| crystal | symmetry | system | theory | remark | Q_eff for basal-plane diffusion via Mo vacancies at 300 °C, E_f + Em [eV] | effective activation energy for diffusion in the basal plane via the Si antisite-vacancy pair at 300 °C (formation + migration) [eV] | effective activation energy for divacancy-mediated diffusion in the basal plane at 300 °C (formation + migration) [eV] | effective activation energy for Mo interstitial-mediated diffusion in the basal plane at 300 °C (formation + migration) [eV] |
|---|---|---|---|---|---|---|---|---|
| MoSi2 | I4/mmm | 0.2 at.% Mo-rich | RPBE + dilute-defect thermodynamics | the same calculation in r2SCAN missed its lab check on diffusion in compounds; a lower path may exist; may not be converged with the cell's size | 9.99 | 15.83 | 8.57 | 6.81 |